Compound  Method  Remark  Thermochemical reaction threshold ΔE(0 K) [eV]
gas-phase dissociative electron attachment e⁻ + In(NH2)(NHtBu)2 → In(NH2)(NHtBu)⁻ + NHtBu  PBE0-D3(BJ)//ωB97X-D3(BJ)  not checked against measurements  0.86